PET-OMat-S (machine-learned potential) gives a (11-20) slab of ordered Sr$_{0.5}$Ca$_{0.5}$ZnSi (P-3m1, #164) (thickness t = 8.4 Å) a surface energy of 0.9 J/m².
PET-OMat-S (machine-learned potential) predicts that a (100) slab of Y$_{8}$IrZn$_{2}$ (C2/m, #12) (thickness t = 8.4 Å) has a surface energy of 1.0 J/m².
LDA gives a (101) slab of Ru$_{4}$RhAl$_{5}$ (P4/mmm, #123) (thickness t = 8.7 Å) (remark: doubtful: it includes the strain energy of another functional's geometry) a surface energy of 3.0 J/m².
HSE06 predicts that a (001) slab of La$_{3}$InSn$_{3}$ (C2/m, #12) (thickness t = 14.7 Å) (remark: doubtful: it includes the strain energy of another functional's geometry) has a surface energy of 0.8 J/m².
MACE-MPA-0 (machine-learned potential) gives a (110) slab of Ta$_{3}$W$_{2}$Mo (P4/mmm, #123) (thickness t = 4.5 Å) a surface energy of 2.8 J/m².
r2SCAN gives the (100) surface of Ni3Si (I4/mmm) (8.7 Å film) a surface energy of 2.4 J/m².
PBEsol predicts that a (100) slab of WPt$_{4}$Cu$_{3}$ (I4/mmm, #139) (thickness t = 5.8 Å) has a surface energy of 2.4 J/m².
r2SCAN+rVV10 gives a (100) slab of YNiGe$_{2}$ (Cmcm, #63) (thickness t = 8.1 Å) (remark: doubtful: it includes the strain energy of another functional's geometry) a surface energy of 1.5 J/m².
PET-OMAD-S (machine-learned potential) predicts that a (10-10) slab of Y$_{3}$ZnGa$_{3}$Ge$_{2}$ (P-62m, #189) (thickness t = 6.1 Å) has a surface energy of 1.1 J/m².
EAM (force field) predicts that the (11-20) surface of Ti2Mo3 (R-3m) (11.0 Å film) has a surface energy of 1.8 J/m².
optB88-vdW predicts that a (010) slab of Ba$_{3}$Ge$_{4}$ (Immm, #71) (thickness t = 12.4 Å) (remark: doubtful: it includes the strain energy of another functional's geometry) has a surface energy of 0.8 J/m².
HISS gives a (010) slab of Hf$_{4}$O (Fdd2, #43) (thickness t = 13.9 Å) (remark: doubtful: it includes the strain energy of another functional's geometry) a surface energy of 2.8 J/m².
PBEsol predicts that a (001) slab of Ba$_{2}$MgO$_{3}$ (C2/c, #15) (thickness t = 12.5 Å) has a surface energy of 0.7 J/m².
r2SCAN predicts that a (110) slab of NbVFe$_{2}$ (P4/mmm, #123) (thickness t = 7.9 Å) (remark: doubtful: it includes the strain energy of another functional's geometry) has a surface energy of 2.4 J/m².
HISS gives a (110) slab of Ca$_{4}$Mg (I4/m, #87) (thickness t = 6.8 Å) (remark: doubtful: it includes the strain energy of another functional's geometry) a surface energy of 0.5 J/m².
HSE06 gives a (010) slab of YB$_{2}$C (Pbam, #55) (thickness t = 13.6 Å) (remark: doubtful: it includes the strain energy of another functional's geometry) a surface energy of 2.9 J/m².
PBEsol gives a (010) slab of La$_{2}$Fe$_{2}$Al$_{2}$C (C2/m, #12) (thickness t = 8.4 Å) a surface energy of 1.7 J/m².
MACE-MPA-0 (machine-learned potential) predicts that the (110) surface of BaCuAs (I41md) (4.7 Å film) has a surface energy of 0.5 J/m².
PBEsol gives a (110) slab of SrCa$_{2}$Au$_{3}$ (P4/mmm, #123) (thickness t = 5.1 Å) a surface energy of 0.6 J/m².
r2SCAN gives the (110) surface of SrSnS2 (P21/m) (8.8 Å film) a surface energy of 0.3 J/m².
rVV10 predicts that a (100) slab of ordered Mg$_{0.4}$Zn$_{0.6}$S (I-4m2, #119) (thickness t = 7.7 Å) (remark: doubtful: it includes the strain energy of another functional's geometry) has a surface energy of 0.7 J/m².
HSE12s gives the (10-10) face of CePd2In intermetallic (P6_3/mmc) (4.0 Å film) (remark: doubtful: it includes the strain energy of another functional's geometry) a surface energy of 0.8 J/m².
r2SCAN predicts that a (100) slab of ordered In$_{0.4}$Ga$_{0.4}$Al$_{0.2}$Sb (I-4m2, #119) (thickness t = 4.4 Å) has a surface energy of 0.4 J/m².
PET-OMAD-S (machine-learned potential) gives the (100) surface of Y2Pd2In (P4/mbm) (11.5 Å film) a surface energy of 1.3 J/m².